Compound, Symmetry, Functional, Result
Nb2VRh9, P4/mmm, r2SCAN, volume 14.1 Å³/atom
ZrMo2Mn9, Cm, r2SCAN, states at the Fermi level per eV per atom of its element (Zr 4d) 0.61; states at the Fermi level per eV per atom of its element (Mo 4d) 0.90; states at the Fermi level per eV per atom of its element (Mn 3d) 0.50
LaSnBi3, Pbcm, r2SCAN+rVV10, volume 31.4 Å³/atom
Sc12C5S, C2/m, r2SCAN, mean Bader charge (Sc) 1.14 e; mean Bader charge (C) -2.40 e; mean Bader charge (S) -1.72 e
RbKPoSe4, Cm, r2SCAN+rVV10, electron density of states mass 1.6 m_e; effective density of conduction states at 300 K 5.3e+19 per cm³; distance to the next conduction band 0.67 eV; hole mass 0.56 m_e; hole density of states mass 0.66 m_e; effective density of valence states at 300 K 1.4e+19 per cm³
NaTlPtO4, Imma, HSE06, calculated least direct gap 2.28 eV; calculated band gap with spin-orbit coupling 2.27 eV; calculated least direct gap with spin-orbit coupling 2.27 eV
SrAg4P2, R-3m, r2SCAN, states at the Fermi level per eV per atom of its element (Sr 4d) 0.11; states at the Fermi level per eV per atom of its element (Ag 4d) 0.014; states at the Fermi level per eV per atom of its element (P 3p) 0.099
Ca2IrPtAl4, Amm2, r2SCAN, elastic constant (C11) 127 GPa; elastic constant (C12) 70.4 GPa; elastic constant (C13) 29.9 GPa; elastic constant (C22) 162 GPa; elastic constant (C23) 22.8 GPa; elastic constant (C33) 84.0 GPa
Ba2TiRuO6, Fm-3m, r2SCAN, magnetisation 0.18 T; spin polarisation at Fermi level -100 %
MgZrSb2, Imm2, r2SCAN+rVV10, plasma frequency 2.32 eV; rms Fermi velocity 4.98 ×10⁵ m/s; resistivity times mean free path 48.9 ×10⁻¹⁶ Ω m²; lowest plasma frequency 1.95 eV; highest plasma frequency 2.62 eV; resistivity times mean free path along best axis 39.2 ×10⁻¹⁶ Ω m²
Mg5AgIn4, P4/mmm, r2SCAN, mean Bader charge (Mg) 1.45 e; mean Bader charge (Ag) -1.80 e; mean Bader charge (In) -1.37 e
Ti2NbFe9, R-3m, r2SCAN, magnetisation 1.31 T; spin polarisation at Fermi level 1 %
Y3Au2In, P4/mmm, r2SCAN, "electrons per atom (filled shells, Y 4d) 2.1; band centre from the Fermi level (filled shells, Y 4d) -2.48 eV; electrons per atom (filled shells, Au 5d) 9.6; band centre from the Fermi level (filled shells, Au 5d) -5.06 eV; electrons per atom (filled shells, In 5s) 1.2; band centre from the Fermi level (filled shells, In 5s) -5.84 eV"
Zr4RhZn, I422, r2SCAN, field gradient Vzz (Zn) 1.13 ×10²¹ V/m²; field gradient's asymmetry (Zn) 0.00; quadrupole coupling size (Zn) 3.34 MHz; highest NQR line (Zn) 1.00 MHz
Na3Cr2USe6, C2/m, r2SCAN, states at the Fermi level 0.087 per eV per atom
Ta3W4Mo, P4/mmm, r2SCAN, bulk modulus 270 GPa
Ra2(NO3)(OH)3, P-62m, r2SCAN shifted to the HSE06 gap, refractive index at long wavelengths 1.66; electronic permittivity 2.75; refractive index at 589 nm 1.68; birefringence at long wavelengths 0.089; birefringence at 589 nm 0.095; Abbe number 51
SrPtZn11, C2/m, r2SCAN, interband ε2 (3 eV) 12; interband ε2 (5 eV) 4.9
LiScI4, C2/m, r2SCAN with spin–orbit coupling, valence spin splitting 0.00 meV; valence spin splitting coefficient α 0.00 eV Å; conduction spin splitting 0.00 meV; conduction spin splitting coefficient α 0.00 eV Å
Ti2Co, Fd-3m, r2SCAN, volume 14.6 Å³/atom
Ba2Sr2Sb2O, I4/mmm, r2SCAN+rVV10, gap slope with pressure -50.7 meV/GPa; calculated gap slope with log volume 2.18 eV; calculated least direct gap slope with log volume 2.18 eV; hydrostatic bulk modulus 43.0 GPa
Ba3Zn11, Immm, r2SCAN, width of hyperbolic range 0.00 eV; mean interband ε2 from 800 to 2500 nm 35
Na3Nd2DySe6, C2/m, r2SCAN+rVV10, mean electron mass 0.49 m_e
MgZrRhPd, F-43m, r2SCAN, energy of formation -0.74 eV/atom
C20H40N4P2, P-1, r2SCAN+rVV10 shifted to the HSE06 gap, refractive index at 589 nm (at 21° from a) 1.67; refractive index at 589 nm (at 19° from b) 1.73; refractive index at 589 nm (at 34° from c) 1.77
K3V3O8, P-3m1, r2SCAN+U, elastic constant (C11) 151 GPa; elastic constant (C12) 47.2 GPa; elastic constant (C13) 15.8 GPa; elastic constant (C33) 102 GPa; elastic constant (C44) 20.5 GPa; elastic constant (C14) -4.2 GPa
CoNi2InN, P4/mmm, r2SCAN, shear modulus 69.2 GPa; Young's modulus 186 GPa; Poisson ratio 0.34; density 8.97 g/cm³; hydrostatic bulk modulus 198 GPa; universal anisotropy index 0.19
ScZr5N4, C2/m, r2SCAN, reflectance (450 nm) 41 %; reflectance (550 nm) 49 %; reflectance (633 nm) 50 %; reflectance (650 nm) 51 %
Heusler Pd2HfSn, -, r2SCAN, states at the Fermi level per eV per atom of its element (Pd 4d) 0.20; states at the Fermi level per eV per atom of its element (Hf 5d) 0.71; states at the Fermi level per eV per atom of its element (Sn 5s) 0.023; states at the Fermi level per eV per atom of its element (Sn 5p) 0.23
CaAgMgF6, P42nm, r2SCAN, "electrons per atom (filled shells, Ag 4d) 9.3; band centre from the valence band top (filled shells, Ag 4d) -2.44 eV; electrons per atom (filled shells, F 2p) 5.8; band centre from the valence band top (filled shells, F 2p) -2.92 eV"
TaMnPt2, Pmmm, r2SCAN, energy of formation -0.67 eV/atom
BaZrP2, R-3m, r2SCAN+rVV10, volume 24.7 Å³/atom